monoclinic InGaZnO4 (P2/m), oxygen–indium divacancy, Ga and Zn ordered in rows, charge 0, spin 1/2, on the In site with 6 O at a mean 2.19 Å and the O site with 3 In and 1 Zn at a mean 2.12 Å, about Cs symmetry, nucleus: O with 1 Zn at 2.02 Å and 2 In at 2.22 Å, with the most spin by PBEsol on HSE06 geometries → a_iso(¹⁷O) -20.9 MHz, ¹⁷O axial hyperfine parameter b with A∥ = a + 2b -83.0 MHz, electric quadrupole interaction constant eQV_zz/h of O-17 -8.26 MHz, atomic spin population (Voronoi partitioning) 0.580 electrons
sinoite (Si2N2O), silicon–oxygen divacancy, charge -3, spin 1/2, about C1 symmetry, nucleus: O with 2 Si at 1.63 Å, 4.28 Å from the atom with the most spin by PBEsol on HSE06 geometries → a_iso(¹⁷O) -4.62 MHz, ¹⁷O axial hyperfine parameter b with A∥ = a + 2b -0.82 MHz, electric quadrupole interaction constant eQV_zz/h of O-17 -5.20 MHz, atomic spin population (Voronoi partitioning) 0.006 electrons
monoclinic HfZrO4 (Pc), substitutional Si impurity at the Hf site, polar orthorhombic phase, Hf and Zr in alternate (001) planes, charge +1, spin 1/2, about C1 symmetry, nucleus: O with 2 Hf at 2.08 to 2.16 Å, 1 Zr at 2.21 Å and 1 O at 2.31 Å, 2.31 Å from the atom with the most spin by DFT-HSE06 → a_iso(¹⁷O) -48.9 MHz, ¹⁷O axial hyperfine parameter b with A∥ = a + 2b -43.2 MHz, electric quadrupole interaction constant eQV_zz/h of O-17 -2.89 MHz, η_Q 0.21, atomic spin population (Voronoi partitioning) 0.258 electrons, integrated s spin density inside the atomic PAW sphere 0.008 electrons
zincite (ZnO), substitutional Sn impurity at the Zn site, charge +1, spin 1/2, about C3v symmetry, nucleus: O with 4 Zn at 1.97 to 2.02 Å, 3.17 Å from the atom with the most spin by PBEsol on HSE06 geometries (remark: probably depends on the cell's size) → a_iso(¹⁷O) -23.5 MHz, ¹⁷O axial hyperfine parameter b with A∥ = a + 2b -1.26 MHz, electric quadrupole interaction constant eQV_zz/h of O-17 0.21 MHz, atomic spin population (Voronoi partitioning) 0.015 electrons
corundum (Al2O3), interstitial N atom, charge +1, spin 1, about C1 symmetry, nucleus: O with 1 N at 1.26 Å and 2 Al at 1.86 to 2.16 Å, 1.26 Å from the atom with the most spin by r2SCAN on HSE06 geometries (remark: a lower, rearranged state exists; the ground state is unsure; in a test radical the isotropic part was over 25% off the all-electron value) → a_iso(¹⁷O) -37.8 MHz, ¹⁷O axial hyperfine parameter b with A∥ = a + 2b 26.0 MHz
alpha-quartz SiO2, pair made of a substitutional Ge impurity at the Si site and a substitutional C impurity at the O site, charge 0, spin 1, about C1 symmetry, nucleus: O with 1 Si at 1.61 Å and 1 Ge at 1.74 Å, 2.96 Å from the atom with the most spin by r2SCAN on HSE06 geometries (remark: in a test radical the isotropic part was over 25% off the all-electron value) → a_iso(¹⁷O) -8.83 MHz, ¹⁷O axial hyperfine parameter b with A∥ = a + 2b -2.89 MHz
monoclinic HfO2 (P21/c), interstitial Ru, charge +3, spin 1/2, about Ci symmetry, nucleus: O with 3 Hf at 2.06 to 2.08 Å, 3.7 Å from the atom with the most spin, mean of 2 alike by DD-PBE0 on HSE06 geometries → a_iso(¹⁷O) -0.97 MHz, ¹⁷O axial hyperfine parameter b with A∥ = a + 2b -0.77 MHz, electric quadrupole interaction constant eQV_zz/h of O-17 -0.78 MHz, atomic spin population (Voronoi partitioning) 0.003 electrons
rutile TiO2 (P42/mnm), vacancy of Ti, charge -1, spin 1/2, about C1 symmetry, nucleus: O with 1 O at 1.30 Å and 2 Ti at 2.14 to 2.37 Å, 1.3 Å from the atom with the most spin by r2SCAN on HSE06 geometries (remark: this charge is never the stable one; the state is in doubt; in a test radical the isotropic part was over 25% off the all-electron value) → a_iso(¹⁷O) -54.7 MHz, ¹⁷O axial hyperfine parameter b with A∥ = a + 2b -67.8 MHz
monoclinic ZrO2 (P21/c), interstitial C, charge +3, spin 1/2, about C1 symmetry, nucleus: O with 1 C at 1.35 Å and 3 Zr at 2.25 to 2.43 Å, 1.35 Å from the atom with the most spin by r2SCAN on HSE06 geometries (remark: this charge is never the stable one; in a test radical the isotropic part was over 25% off the all-electron value) → a_iso(¹⁷O) -32.3 MHz, ¹⁷O axial hyperfine parameter b with A∥ = a + 2b -16.6 MHz
A-La2O3, pair made of a La vacancy and a substitutional N impurity at the O site, charge +1, spin 1/2, on the O site with 4 La at a mean 2.39 Å, about C1 symmetry, nucleus: O with 1 N at 1.37 Å and 3 La at 2.55 to 2.58 Å, 1.37 Å from the atom with the most spin by DFT-HSE06 → a_iso(¹⁷O) -14.7 MHz, ¹⁷O axial hyperfine parameter b with A∥ = a + 2b -24.8 MHz, electric quadrupole interaction constant eQV_zz/h of O-17 -11.3 MHz, η_Q 0.26, atomic spin population (Voronoi partitioning) 0.134 electrons, integrated s spin density inside the atomic PAW sphere 0.002 electrons